Simulation summary

Q: What does r²SCAN+rVV10 give for substitutional Sc_Zr defect at the (010) 180° domain wall of Pca2_1 ZrO2 (with the tetragonal pattern reversed and the polar layers in register, which is locally Pbca, charge -1, defect at (0, 0, 0) of the non-polar parent's cell, one defect per 54 Å² of wall, wall moving with oxygen crossing the cation plane) (remark: not checked against measurements)?
A: The total barrier to moving the same area of domain wall with no defect present is 0.656 eV.

Q: What does r2SCAN meta-GGA give for an O atom (bonded to 1 Ga and 2 Zn; 3.50 Å from the defect) at an O vacancy (charge 0; the missing O was bonded to 2 Ga and 1 Zn; nearest metals Ga at 1.5 Å, Ga at 1.6 Å, Zn at 1.9 Å, Ga at 3.5 Å and Zn at 3.5 Å) in amorphous phase of In-Ga-Zn-O with 1:3:2 cation stoichiometry (remark: not checked against measurements; a learned potential made the glass; with the core hole its sign may differ)?
A: The O 1s binding energy shift in the initial-state approximation, relative to the O mean in the pristine film is -0.39 eV and the initial-state oxygen 1s core-electron binding energy minus that of the same atom without the defect is -0.01 eV.